First-principles data

Q: What does B3LYP-D4/C-PCM give for the third transition state in the aqueous cleavage of the Ti-O bond of TiF3-OSi(OH)3 (a cluster model of a silicate of Ti) by HF with H3O⁺ (3 further explicit waters, etchant at 1 mol/L, its parts already together, a path on which the metal first binds the new group; at this point: Ti-O breaks)?
A: The Ti-O distance (bond to the leaving group) is 3.230 Å and the magnitude of the imaginary frequency is 43 cm-1.

Q: What does B3LYP-D4/C-PCM give for the second transition state in the aqueous cleavage of the Ti-O bond of Ti(OSiH3)2(OH)-OSiH3 (a cluster model of a silicate of Ti) by H2O2 (keeping its O-O bond) (3 further explicit waters, etchant at 1 mol/L, a path on which the metal first binds the new group; at this point: 3 H transfers)?
A: The Ti-O distance (bond to the leaving group) is 1.862 Å and the magnitude of the imaginary frequency is 554 cm-1.

Task: estimate the ωB97X-D3(BJ) result for the transition state of the gas-phase protolysis Ti(CH3CH(CH3)O)4 + N2H4 → Ti(CH3CH(CH3)O)3(NH2NH) + CH3CH(CH3)OH (singlet pathway).
Answer: Ti-O distance (breaking bond) 2.14 Å, Ti-O Mayer bond order (breaking bond) 0.48, H-N distance (breaking bond) 1.28 Å, H-N Mayer bond order (breaking bond) 0.44, Ti-N distance (forming bond) 2.12 Å and Ti-N Mayer bond order (forming bond) 0.90

Task: estimate the B3LYP-D4/C-PCM result for the second transition state in the aqueous cleavage of the Ti-O bond of TiF3-OSi(OH)3 (a cluster model of a silicate of Ti) by HF2⁻ (3 further explicit waters, etchant at 1 mol/L, a path on which the metal first binds the new group; at this point: Ti-F forms).
Answer: Ti-O distance (bond to the leaving group) 1.816 Å, magnitude of the imaginary frequency 82 cm-1, Ti-F distance (forming bond) 2.992 Å and angle between the forming bond and the bond to the leaving group 73 degrees